First-principles data

DFT-r2SCAN predicts that orthorhombic GaLiNi$_3$ (Pnma) has an atomic volume of 11.2 A^3/atom.
the study of a defect (r²SCAN, against HSE06's band edges) gives an interstitial Ag atom in rhombohedral lanthanum aluminate (R$\bar{3}$c) a formation energy of the defect with the Fermi level at mid-gap, under growth conditions that favour it of 8.19 eV and a formation energy of the interstitial with the Fermi level at midgap, referenced to the pure element of 8.19 eV.
DFT-r2SCAN gives orthorhombic Co$_4$Ga$_3$Mn (Fmm2) a density ρ of 8.83 g cm⁻³, a formation energy ΔE$_{cp}$ relative to the most competing phases of 24 meV/atom, a crystal binding energy relative to isolated atoms of 4.02 eV atom⁻¹ and a total DOS at the Fermi energy of 0.35 per eV per atom.
r²SCAN+rVV10 gives monoclinic HfTe$_4$ (P2$_1$/m) a K$_0$ of 24 GPa.
r²SCAN+rVV10 gives LiYGe (F-43m) a magnetic moment per atom of 0.00 Bohr magnetons per atom.
DFT-r2SCAN predicts that MnAl2 (P4/mmm) has a formation energy per atom of -0.16 eV atom⁻¹.
When BiPO4 (monoclinic, P21/c) is measured, the formation enthalpy is -1173 kJ/mol. DFT-r2SCAN gives hexagonal bismuth phosphate (P3$_1$21) a formation energy per atom of -2.08 eV atom⁻¹.
the study of adsorption in HSE06 (starting from r²SCAN's structures) predicts that an orthorhombic AlC$_4$Sc$_3$(112) slab (Immm) has a ΔE_O* (HSE06) of -2.484 eV.
DFT-r2SCAN predicts that a triclinic Ir$_{17}$La$_{27}$Si(101) slab (P1) has a surface energy σ of 0.77 J/m².
DFT-r2SCAN predicts that an orthorhombic AuBaIn$_2$(010) slab (Cmcm) has a surface energy σ of 0.52 J/m².
DFT-r2SCAN predicts that the (10-1) surface of Ta2N3 (P21/m) has a WF of 4.49 eV.
DFT-r2SCAN predicts that orthorhombic Ga$_3$Pd$_5$ (Pbam) has a shear modulus of 41 GPa and a Young's modulus of elasticity of 113 GPa.
DFT-r2SCAN predicts that monoclinic MoO$_6$Tm$_2$ (C2/c) (remark: 4f levels left out) has a computed energy gap of 2.23 eV.
r²SCAN+rVV10 gives orthorhombic magnesium chromate (MgCrO$_4$) (Cmcm) a magnetic moment per atom of 0.00 Bohr magnetons per atom.
DFT-r2SCAN predicts that monoclinic InO$_4$Ru (P2$_1$/c) has a magnetic moment per atom of 0.00 Bohr magnetons per atom.
DFT-r2SCAN gives Fe5Ni3 (Cmmm) a formation energy per atom of -0.04 eV atom⁻¹.
r²SCAN+rVV10 predicts that Eu11Zn6Sb12 (C2/m) has a K$_0$ of 44 GPa.
DFT-r2SCAN gives a L12 AgAu$_3$(211) slab a WF of 4.86 eV.
the study of adsorption in HSE06+D4 (starting from r²SCAN's structures) gives a tetragonal TiW$_7$(100) slab (P4/mmm) an energy of adsorption of CO from the D4-corrected HSE06 hybrid functional of -3.29 eV.
DFT-r2SCAN predicts that tetragonal RuTa$_8$ (I4/mmm) has a shear modulus of 64 GPa and a Young's modulus of elasticity of 175 GPa.
DFT-r2SCAN predicts that hexagonal Ca$_2$Co$_2$I (P6$_3$/mmc) has a computed energy gap of 0.00 eV.
DFT-r2SCAN predicts that Sr3Ru4Ge4 (I-43m) has an atomic volume of 20.8 A^3/atom.
DFT-r2SCAN predicts that a cubic CdHf$_3$N(111) slab (Pm$\bar{3}$m) has a WF of 4.44 eV.
DD-r²SCANH predicts that LiAlCl4 (P21/c) has a computed energy gap of 9.36 eV.